DFT results

Crystal, Space group, Case, Method, Remark, Result
ordered Hf₀.₅Ti₀.₅Mn₂, F4̄3m, "vanadium replacing titanium, substitution level 1/4", DFT-PBEsol, -, density of states within about 0.4 eV of the Fermi level 1.288 states/eV per atom; spin polarisation near the Fermi level 16.78 %; net spin moment of the cell 9.319 μB; largest spin moment on one atom 0.694 μB
AlCr₃Nb₂, R3̄m, -, TM, -, density of states within about 0.4 eV of the Fermi level 0.644 states/eV per atom
MgFeCr3AlO8, R3m, "N substituting for O (next to 3 Cr and 1 Fe), 1 in 16", SCAN+rVV10, not the ground state, density of states within about 0.4 eV of the Fermi level 0.198 states/eV per atom; spin polarisation near the Fermi level -95.58 %; net spin moment of the cell 27 μB; largest spin moment on one atom 3.911 μB
Ta₇Ge, Fmmm, -, DFT-r2SCAN, -, density of states within about 0.4 eV of the Fermi level 0.892 states/eV per atom
CuLa₂O₄, Cmce, "potassium replacing lanthanum (K_La), substitution level 1/8", DFT-HSE06, -, density of states within about 0.4 eV of the Fermi level 0.086 states/eV per atom
Pt3Cu, Cmmm, "neutral Cu vacancy, 32-atom cell", OFR2, -, density of states within about 0.4 eV of the Fermi level 1.014 states/eV per atom
Ba2LaFe3O9, P-3m1, "neutral O vacancy (site 2 of 2), 45-atom cell", DFT-r2SCAN, -, density of states within about 0.4 eV of the Fermi level 0.224 states/eV per atom; spin polarisation near the Fermi level -27.79 %; net spin moment of the cell 38.74 μB; largest spin moment on one atom 3.760 μB
YSi2, P6/mmm, -, DFT-HSE06, -, density of states within about 0.4 eV of the Fermi level 0.470 states/eV per atom
PtCoO2, R-3m, "Ag substituting for Pt, 25% Ag", DFT-PBEsol, -, density of states within about 0.4 eV of the Fermi level 0.330 states/eV per atom
TiRh3, Pm-3m, "Cu substituting for Rh, 4.17% Cu", SG4, -, density of states within about 0.4 eV of the Fermi level 0.867 states/eV per atom
Ti₇CN₆, C2/m, -, DFT-HSE06, -, density of states within about 0.4 eV of the Fermi level 0.317 states/eV per atom
γ2-Mn5Al8, R3m, "Ir substituting for Al (next to 9 Al and 3 Mn), 1 in 16", DFT-PBEsol, -, density of states within about 0.4 eV of the Fermi level 0.649 states/eV per atom; spin polarisation near the Fermi level -7.98 %; net spin moment of the cell 2.522 μB; largest spin moment on one atom 0.961 μB
NiIr₃La₂P₄, P4̄m2, -, vdW-DF-C09, -, density of states within about 0.4 eV of the Fermi level 0.554 states/eV per atom
W₅NbTa₂Ge₂Si₁₄, Amm2, dopants close together, DFT-HSE06, -, density of states within about 0.4 eV of the Fermi level 0.191 states/eV per atom
RuPd5GeSi2, Amm2, -, DFT (LDA), -, density of states within about 0.4 eV of the Fermi level 0.479 states/eV per atom
La2Ni3AlGe4, P-4m2, "Ga substituting for Ge (site 1 of 3), 25% Ga", DFT-HSE06, -, density of states within about 0.4 eV of the Fermi level 0.339 states/eV per atom
AgBrCl, -, "neutral silver vacancy (V_Ag) in a sheet, 36-atom supercell", optB88-vdW, -, density of states within about 0.4 eV of the Fermi level 0.763 states/eV per atom
TlFeBr3, Pnma, -, DFT-PBEsol, -, density of states within about 0.4 eV of the Fermi level 0.637 states/eV per atom; spin polarisation near the Fermi level -99.72 %; largest spin moment on one atom 3.471 μB
Hf₃ScN₄, Pm3̄m, "neutral nitrogen vacancy (V_N) (next to 6 Hf), 32-atom supercell", DFT (LDA), -, density of states within about 0.4 eV of the Fermi level 0.297 states/eV per atom
Sn₂IrRhBa, P4/nmm, "neutral iridium antisite on the rhodium site (Ir_Rh), 30-atom supercell", rVV10, -, density of states within about 0.4 eV of the Fermi level 0.671 states/eV per atom
V₂U, Fd3̄m, -, DFT-HSE06, -, density of states within about 0.4 eV of the Fermi level 1.199 states/eV per atom
antiperovskite La3InO, Pm-3m, -, HISS, -, density of states within about 0.4 eV of the Fermi level 0.504 states/eV per atom
RuPrSi, P4/nmm, "zirconium replacing praseodymium (Zr_Pr), substitution level 1/8", DFT-PBEsol, -, density of states within about 0.4 eV of the Fermi level 2.157 states/eV per atom; spin polarisation near the Fermi level 66.93 %; net spin moment of the cell 15.07 μB; largest spin moment on one atom 2.011 μB
AlB₂, P6/mmm, "fluorine replacing boron (F_B), substitution level 1/36", PBEsol+D3(BJ), -, density of states within about 0.4 eV of the Fermi level 0.127 states/eV per atom